First-principles data

Q: What does PBEsol give for a $\mathrm{In_{Mg}}$ center in MgZnO$_2$ in Pmc2$_1$ (substituted fraction x = 1/8)?
A: The lattice constant a is 3.296 Å, the lattice constant b is 5.655 Å, the lattice constant c is 5.225 Å, the mean distance from the doped site to its 4 nearest neighbours is 2.106 Å and the change in volume per atom is 2.712 %.

Task: estimate the LDA result for Pr$_2$Co$_2$I in P6$_3$/mmc.
Answer: largest spin moment on one atom 0.000 μB